First-principles data

compound & space group & system & method & remark & calculated E_gap [eV] & measured \\
\hline
La2 O6 Sn1 Zn1 & R-3, #148 & - & r²SCAN0 & - & 6.02 & - \\
ordered Zr0.25Ti0.75O2 & P2, #3 & under uniaxial strain of -0.8% in the [001] direction & SCAN & - & 3.24 & - \\
ordered Ge0.5Si0.5O2 & Cmmm, #65 & (001) biaxial strain, ε∥ = +3%, ε⊥ = 0 & PBE0@PBE & - & 5.13 & - \\
Ag1 F6 Fe1 K2 & Fm-3m, #225 & under uniaxial strain of -2% in the [111] direction & PBE+U & not the ground state & 1.81 & - \\
B12 Pb1 Sn1 & P4/mmm, #123 & - & PBE & - & 0.83 & - \\
trigonal Te & P3121, #152 & +2% biaxial strain parallel to (0001) & WC & - & 0.30 & unstrained Te (hexagonal, P3121): band gap 0.32 eV (electrical conductivity) \\
Mo1 N2 Ru1 & Cmc21, #36 & -1% biaxial strain parallel to (001) & PBE & - & 0.00 & - \\
Bi1 Sb1 Te3 & - & isolated sheet & HSE06 & - & 1.13 & - \\